| Compound | Space group | Case | Theory | DOS near E_F (about ±0.4 eV) [states/eV per atom] |
|---|---|---|---|---|
| Bi4TeSe | P-3m1 | - | optB88-vdW | 0.456 |
| hexagonal Rh3LuB2 | P6/mmm, hexagonal | - | optB88-vdW | 0.369 |
| rutile IrO2 | - | P-on-O substitution, 1 in every 16 substituted | DFT-PBEsol | 0.478 |
| Zr2Fe | I4/mcm | neutral Zr interstitial, 24-atom cell | DFT-PBEsol | 1.093 |